Simulation summary

| Crystal | Space group | Case | Theory | Remark | Result |
|---|---|---|---|---|---|
| sapphire (Al2O3) | - | Rh substituting for Al, charge -3, spin 1/2, about C1 symmetry, nucleus: O with 3 Al at 1.81 to 1.83 Å and 1 Rh at 2.05 Å, 2.05 Å from the atom with the most spin | HSE06 | this charge is never the stable one | isotropic ¹⁷O hyperfine coupling a -4.02 MHz; axial ¹⁷O hyperfine coupling b (A∥ = a + 2b) -5.42 MHz; quadrupole coupling eQVzz/h of ¹⁷O -1.46 MHz; field-gradient asymmetry η 0.32; net spin on the atom (in its Voronoi cell) 0.034 electrons; net p spin on the atom (in its PAW sphere) 0.016 electrons |
| cubic ZrN | Fm-3m | interstitial S (S_i) diffusion, S on the N sublattice in equilibrium, displaced N ejected, ambient 1 bar of S2, dilute-limit, compound formation neglected | RPBE + harmonic transition-state theory on rescaled r2SCAN geometries and vibrations | not checked against measurements; the lowest interstitial has a host atom off its site, which may take a high barrier to reach; in the undisturbed crystal it would dissolve less, bind to vacancies much more strongly and perhaps move faster; the small cell strains the interstitial, raising its energy; the small cell strains the saddle, raising its energy; a lower path may have been missed | log10 of the permeability in atoms/(m s) (100 °C) -87.0; log10 of the permeability in atoms/(m s) (400 °C) -40.5; log10 of the permeability in atoms/(m s) (800 °C) -18.9 |
| Rh(111) (clean surface) | - | ordered monolayer of the phosphonic acid C6H6F9O3P (R-PO(OH)2 → RPO3H* + ½ H2, R = 1H,1H,2H,2H-perfluorohexyl), 2.68 molecules/nm², 1 per cell | rev-vdW-DF2 | not checked against measurements | reaction energy per molecule (from the uncoated surface and the gas, negative if favourable) -1.68 eV; reaction energy per area (from the uncoated surface and the gas, negative if favourable) -4.5 eV/nm²; work function of the uncoated surface 5.46 eV |
| amorphous GeS2 | - | one Ne atom, at one cell's lowest site, centred 3.36 Å from the nearest atom of the undisturbed glass, closest contact Ne to Ge 3.40 Å, at rest | r2SCAN+rVV10 | a learned potential made the glass | harmonic wavenumber of the guest with the glass held still (highest mode) 70 cm-1; harmonic wavenumber of the guest with the glass held still (2nd highest mode) 60 cm-1; harmonic wavenumber of the guest with the glass held still (3rd highest mode) 40 cm-1 |
| bond-breaking step SiH(CH3)3* → Si(CH3)3* + H* on chlorine-precovered molybdenum (110), 8.0 Cl nm⁻² | - | supercell area of 1.12 nm² | rev-vdW-DF2 | this method missed its lab check on clean surfaces' barriers; the layer rearranges into a higher form than its reference, and a lower one may exist | activation barrier from the adsorbed reactant 0.66 eV; energy of the transition state relative to the gas-phase reactant 0.30 eV |
| SiO2 on relaxed Si0.75Ge0.25(001) | - | O atom (bonded to 2 Si at 1.62 to 1.68 Å with an angle of 116°; 3.0 Å from the defect's centre; 0.4 Å into the amorphous SiO2 from the interface) at a Ge dangling bond (backed by two Si and one Ge) (charge 0; spin moment 1 μB; 1.4 Å into the Si0.75Ge0.25 from the interface) in a stack | HSE06 ΔSCF | atoms' shifts narrowly missed their lab check; one small model of the interface; the alloy is an ordered stand-in; the mean of any spin-split line | core-level O 1s binding-energy shift (relative to the same atom without the defect) -0.03 eV |
| vapor-phase abstraction reaction of Si(OCH3)4 with fluorine atoms producing Si(OCH2)(OCH3)3 and HF | - | - | PBE0-D3(BJ)//ωB97X-D3(BJ) | - | reaction enthalpy at 298 K -158.5 kJ/mol |
| In-Zn-O in the amorphous phase (In:Zn at. ratio 1:1) | - | In atom (bonded to 5 O at 2.06 to 2.26 Å), quenched, defect-free, sample ID 6 | r2SCAN with semicore states | such values missed their lab check, which had only other elements; a learned potential made the glass | quadrupole coupling C_Q of ¹¹⁵In 371 MHz |
| MgF2(110) surface | - | reaction Mg* + 2 F* + 2 THF(g) → Mg vacancy + MgF2(THF)2(g) at a top Mg atom (originally bonded to 5 F), 1.58 nm² supercell | HSE06-D3(BJ)//r2SCAN+rVV10 | not checked against measurements | overall reaction energy per atom removed 3.62 eV |
| amorphous mixed oxide of indium, gallium and zinc in the atomic proportions 3:2:1 | - | In atom (bonded to 5 O; 3.22 Å from the defect) at an O vacancy (charge +2; the missing O was bonded to 4 In; nearest metals In at 2.3 Å, In at 2.5 Å, In at 2.6 Å, In at 2.9 Å and In at 3.2 Å) | HSE06 on r2SCAN geometries | such values missed their lab check, which had only other elements; a learned potential made the glass | quadrupole coupling C_Q of ¹¹⁵In 122 MHz |
| amorphous In-Ga-Zn oxide (In:Ga:Zn = 1:4:1) | - | O atom (bonded to 1 In and 2 Ga; 3.14 Å from the defect) at an O vacancy (charge 0; the missing O was bonded to 2 Ga and 1 Zn; nearest metals Zn at 1.3 Å, Ga at 1.5 Å, Ga at 2.9 Å, Ga at 3.2 Å and Ga at 3.3 Å) | LAK on r2SCAN geometries | such values missed their lab check; a learned potential made the glass; the sign means little, as η is near 1 | quadrupole coupling C_Q of ¹⁷O -3.49 MHz |
| orthorhombic RhSi | Pnma | Mg substituting for Rh | RPBE on r2SCAN geometries | not checked against measurements | solution energy (against bulk Mg and bulk Rh) 1.94 eV |
| (110) surface of silicon with every outermost atom terminated by a single hydrogen atom | - | etch step (*Si)(*SiH)2Si• + CHF3(g) → (*Si)(*SiH)2SiF + CHF2(g) (the dangling bond taking F from CHF3), cell area 1.25 nm² | HSE06-D3(BJ)//r2SCAN+rVV10 | its k-points omit Γ, so the gap may be too wide | computed gap of the thin slab with its surface states (before the step) 1.57 eV; highest occupied level of the slab (before the step, relative to vacuum) -5.28 eV; lowest unoccupied level of the slab (before the step, relative to vacuum) -3.71 eV; computed gap of the thin slab with its surface states (at the transition state) 1.14 eV; computed gap of the thin slab with its surface states (after the step, with any gaseous product gone) 2.51 eV; highest occupied level of the slab (after the step, with any gaseous product gone, relative to vacuum) -5.69 eV |
| monoclinic HfO2 | P2_1/c | Al substituting for Hf paired with Cu in an interstitial position, most favourable atomic arrangement for each defect charge | HSE06 | the supercell may bias an open shell's anisotropy; not checked against measurements | transition level above the valence band top at a hydrostatic volume change of -1.5% (+2/+1) 0.901 eV; transition level above the valence band top at a hydrostatic volume change of +1.5% (+2/+1) 0.937 eV; transition level above the valence band top at -2% biaxial strain in the (001) plane (+2/+1) 0.911 eV; transition level above the valence band top at +2% biaxial strain in the (001) plane (+2/+1) 0.943 eV; transition level above the valence band top at -1% strain under uniaxial stress along [100] (+2/+1) 0.901 eV; transition level above the valence band top at +1% strain under uniaxial stress along [100] (+2/+1) 0.920 eV |
| a-InGaZnO4 | - | reaction Zn-O + H2S → Zn-SH + H-O of one molecule with one Zn-O bond, typical Zn–O bond of 1.92 Å, with 4 O around the attacked Zn and 1 Ga, 1 Zn and 1 In on the leaving O, at angles of 110° and 113° to the bond | transition-state theory on r2SCAN+rVV10 | not checked against measurements; a learned potential made the glass; other bonds change too; the search is unsure in glasses with a metal; no tunnelling or back reaction | log10 of the rate constant in s⁻¹ (once the molecule is beside the bond, 400 °C) 10.8; log10 of the rate per bond in s⁻¹ (in equilibrium with the gas at 1 bar, 400 °C) -26.9; log10 of the rate constant in s⁻¹ (once the molecule is beside the bond, 900 °C) 11.8; log10 of the rate per bond in s⁻¹ (in equilibrium with the gas at 1 bar, 900 °C) -13.6 |
| dried amorphous SiO2, with strained, exposed Si and 1.4 free OH per nm² | - | reaction O-H* + WF6 → O-WF5* + HF (first ligand exchange), cell area 1.45 nm² | r2SCAN+rVV10 | one patch of a glass that a learned potential made | H-F distance at the transition state (a bond that the reaction forms) 1.06 Å; W-O distance at the transition state (a bond that the reaction forms) 2.02 Å; O-H distance at the transition state (a bond that the reaction breaks) 1.32 Å; W-F distance at the transition state (a bond that the reaction breaks) 2.21 Å; lower bound on the transition state's imaginary frequency 284 cm-1 |
| GaN | - | Cd substituting for Ga paired with In substituting for Ga, charge +1, spin 1, about C1 symmetry, nucleus: Ga with 4 N at 1.93 to 1.96 Å, 1.96 Å from the atom with the most spin | HSE06 | the isotropic part lacks core polarization | isotropic ⁶⁹Ga hyperfine coupling a -45.8 MHz; axial ⁶⁹Ga hyperfine coupling b (A∥ = a + 2b) 1.33 MHz |
| amorphous Ga-Zn oxide (Ga:Zn = 1:2) | - | Zn atom (bonded to 4 O at 1.90 to 2.06 Å), defect-free, quenched sample 5 | r2SCAN with semicore states | such values missed their lab check; a learned potential made the glass | quadrupole coupling C_Q of ⁶⁷Zn 17.1 MHz |
| O vacancy with added H near the HfO2/Ge(001) interface | - | depth 0.4 Å into a-HfO2 above interface 1, the upper Ge(001) face | r2SCAN | one site in one model; one charge is only metastable; the passivant doesn't stay bonded at the defect; includes a wider rearrangement of the stack; the same calculation in HSE06 missed its lab check | transition level above valence band of Ge (+2/+1) -0.11 eV; transition level above valence band of Ge (+1/0) 1.12 eV; transition level above valence band of Ge (+1/-1) 0.49 eV; transition level above valence band of Ge (0/-1) -0.14 eV |
| AlN | - | B substituting for Al paired with Hf substituting for Al, 0 charge state, S = 1/2, symmetry close to C1 | HSE06 | - | net spin on all the Al atoms 0.27 electrons; net spin on all the B atoms 0.03 electrons; net spin on all the Hf atoms 0.40 electrons; net spin on all the N atoms 0.29 electrons |
| Mg_Ti at the (131) twin boundary in C54 TiSi2 | - | on the Ti site 2.6 Å from the boundary plane, 1 solute atom per 0.73 nm², a < b < c setting | r2SCAN | not checked against measurements | segregation energy from a substitutional site in bulk TiSi2 (negative if bound) -0.04 eV |
| HfZrO4 | Pc | Ga on Hf's site next to Y on Hf's site, polar orthorhombic phase, Hf and Zr in alternate (001) planes, charge -1, spin 1/2, about C1 symmetry, nucleus: O with 2 Hf at 2.05 to 2.14 Å and 1 Zr at 2.16 Å, 4.98 Å from the atom with the most spin | r2SCAN on HSE06 geometries | a lower, rearranged state exists; in a test radical the isotropic part was over 25% off the all-electron value | isotropic ¹⁷O hyperfine coupling a -5.68 MHz; axial ¹⁷O hyperfine coupling b (A∥ = a + 2b) -5.28 MHz |
| α-quartz GeO2 | P3_121 | O-site vacancy paired with H in an interstitial position, charge +1, C1 symmetry, local vibrational mode: the highest of 4, mainly a stretch of O-H | r2SCAN | rough, as the stretch pulls hard on its neighbours | harmonic wavenumber 3210 cm-1; harmonic wavenumber (D in place of the defect's H) 2342 cm-1; harmonic wavenumber (¹⁸O in place of ¹⁶O at an O 1.00 Å from the defect's H) 3198 cm-1 |
| tetragonal TiSrO3 | I4/mcm | Re substituting for Ti, total magnetic moment 1 μB for q = +2 and 2 μB for q = +1 | HSE06 + one-dimensional multiphonon theory | the carrier changes its orbital on the way; depends on the cell's size; may include a distortion of the host itself; from an extrapolated curve; such values missed their lab check badly, and real capture can be far faster | direct multiphonon capture cross-section at 150 K (hole capture at charge +1) 6.9e-21 cm²; direct multiphonon capture cross-section at 450 K (hole capture at charge +1) 5.5e-20 cm²; direct multiphonon capture coefficient at 300 K (hole capture at charge +1) 1.1e-13 cm³/s; activation energy of the capture cross-section near 300 K (hole capture at charge +1) 0.06 eV |